Formula  Space group  Method  Nonpolar reference energy per atom above the polar state [meV per atom]
CaMg2CrN4  Pmn21  DFT-r2SCAN  211
monoclinic Ba$_{2}$GeTe$_{5}$  Cm  r²SCAN+rVV10  78.2